First-principles data

When gaseous Mo(C6H6)(CO)3⁺ (doublet, cation of: (benzene)tricarbonylmolybdenum) is calculated with ωB97X-D3(BJ), the highest Hirshfeld spin density on any one CO ligand is 0.10.

When gaseous W(CO)4(OH2)⁻ (doublet, anion of: aquatetracarbonyltungsten) is calculated with ωB97X-D3(BJ), the highest Hirshfeld spin density on any one CO ligand is 0.29 and the Hirshfeld spin population on the aqua ligand is 0.02.